First-principles data

monoclinic HfO2 (P2_1/c, no. 14), defect pair of a substitutional nitrogen impurity at the oxygen site and a substitutional barium impurity at the hafnium site (N_O–Ba_Hf), charge +2, spin 1/2, on the O site with 3 Hf at a mean 2.08 Å, about C1 symmetry, nucleus: Hf with 7 O at 2.06 to 2.23 Å and 1 N at 2.67 Å, 2.67 Å from the atom with the most spin by r²SCAN on HSE06 geometries (remark: the isotropic part lacks core polarization) → ¹⁷⁷Hf isotropic hyperfine parameter a_iso 10.5 MHz, axial part (A∥ − A_iso)/2 of the ¹⁷⁷Hf hyperfine tensor 2.10 MHz